Calculated properties

[MACE-MPA-0 (machine-learned potential)] tetragonal SiGeO₄ (I4̄, tetragonal): formation enthalpy = -2.4 eV/atom
[AM05] monoclinic K₃Nb₂S₁₁ (potassium niobium sulfide) (C2/c, monoclinic) (remark: doubtful: it includes the strain energy of another functional's geometry): formation enthalpy = -0.8 eV/atom
[SCAN] tetragonal potassium trichlorocuprate(I) (K₂CuCl₃) (I4/mmm, tetragonal): formation enthalpy = -1.5 eV/atom
[MS-B86bl] orthorhombic Cu₅Ag₅Sn₂ intermetallic (Pmmm, orthorhombic) (remark: doubtful: it includes the strain energy of another functional's geometry): formation enthalpy = 0.0 eV/atom
[PET-OMat-S (machine-learned potential)] Ag4Pt3 (Imm2): formation enthalpy = 0.0 eV/atom
[PET-OMat-S (machine-learned potential)] monoclinic Fe₃Te₄ (iron telluride) (C2/m, monoclinic) (remark: not the ground state): formation enthalpy = 0.0 eV/atom
[r2SCAN meta-GGA] orthorhombic Al₄PbBaSe₄Te₄ (C222, orthorhombic): formation enthalpy = -1.0 eV/atom
[r2SCAN meta-GGA] trigonal Ni₅AuIn₉ intermetallic (P31m, trigonal): formation enthalpy = -0.2 eV/atom
[SOGGA11] rhombohedral Pt₂Cu₃Al₂ intermetallic (R3m, rhombohedral) (remark: doubtful: it includes the strain energy of another functional's geometry): formation enthalpy = -0.2 eV/atom
[HSE06 hybrid DFT] triclinic Fe₂Si₈As₃P₅ (P1, triclinic), P1 configuration, 58% heteroatomic pairs: formation enthalpy = -0.2 eV/atom
[r2SCAN-L] MgVRh2 (Fm-3m): formation enthalpy = -0.5 eV/atom
[DFT (PBEsol)] tetragonal Na₂HCl (P4/mmm, tetragonal): formation enthalpy = -1.0 eV/atom
[SevenNet-0 (machine-learned potential)] rhombohedral Zn₃CdS₂Te₂ (R3m, rhombohedral): formation enthalpy = -0.5 eV/atom
[r2SCAN meta-GGA] cubic MoRhCoCu intermetallic (F4̄3m, cubic) (remark: not the ground state): formation enthalpy = 0.1 eV/atom
[r2SCAN meta-GGA] In2NAs (P3m1): formation enthalpy = 0.1 eV/atom
[r2SCAN meta-GGA] monoclinic Ba₂SrWSe₆ (barium strontium tungsten selenide) (C2/m, monoclinic): formation enthalpy = -1.4 eV/atom
[DFT-LDA] Nb5Zn (P4/mmm) (remark: doubtful: it includes the strain energy of another functional's geometry): formation enthalpy = 0.1 eV/atom
[r2SCAN meta-GGA] orthorhombic Co₄SiGe (Pmc2₁, orthorhombic) (remark: doubtful): formation enthalpy = -0.2 eV/atom
[r2SCAN-L] monoclinic Li₂CaY₃S₆ (lithium calcium yttrium sulfide) (C2/m, monoclinic): formation enthalpy = -2.1 eV/atom
[PET-OMat-S (machine-learned potential)] tetragonal VNb₇ intermetallic (P4/mmm, tetragonal): formation enthalpy = 0.0 eV/atom
[MS-B86bl] tetragonal ZnPb₂Se₂Te (I4̄m2, tetragonal) (remark: doubtful: it includes the strain energy of another functional's geometry): formation enthalpy = -0.3 eV/atom
[SCAN] TiNb2PtCu6 (P4mm) (remark: doubtful: it includes the strain energy of another functional's geometry): formation enthalpy = -0.1 eV/atom
[TPSS] cubic Ca₈Pt intermetallic (Fm3̄m, cubic) (remark: doubtful: it includes the strain energy of another functional's geometry): formation enthalpy = -0.2 eV/atom
[DFT-LDA] RuIr3O8 (Immm) (remark: doubtful: it includes the strain energy of another functional's geometry): formation enthalpy = -1.3 eV/atom